Calculated properties

When m-Hf0.5Zr0.5O2 (P21/c) (clamped to the polar phase's (011) plane at +1% biaxial strain, in its own lowest orientation, one quasi-random Hf16Zr16O64 cell) is calculated with HSE06 on r²SCAN+rVV10 geometries (remark: not checked against measurements), the film energy relative to the polar orthorhombic phase (Pca2_1) film is 59.5 meV per formula unit.
When monoclinic (P21/c) HfO2 with Y on 6.25% of the cation sites and compensating vacancies on 1.56% of the O sites (clamped to the polar phase's (111) plane at +3% biaxial strain, in its own lowest orientation, one quasi-random Hf30Y2O63 cell) is calculated with r²SCAN+rVV10 (remark: not checked against measurements), the film energy relative to the polar orthorhombic phase (Pca2_1) film is -43.5 meV per formula unit.